According to DFT-PBE, ordered Ta₀.₄Nb₀.₆N (R-3m) (at 5 GPa) has a lattice constant a of 3.112 Å, a lattice constant c of 38.05 Å, a density of 11.09 g/cm³, a mean distance to the nearest neighbour of 2.189 Å, a shortest distance from Nb to its first shell of neighbours of 2.206 Å and a longest distance from Nb to its first shell of neighbours of 2.226 Å.
According to DFT-r2SCAN, Al₂Ga₃InAs₆ (P3m1) (+1% (11-20) biaxial strain, out-of-plane dimension fixed) has a mean electron effective mass of 0.07 electron masses.